Simulation summary

We ran DFT (PBE) on Sc4Ti4V3Ir5 (P-43m) and found that its magnetization M is 0.00 μB/atom.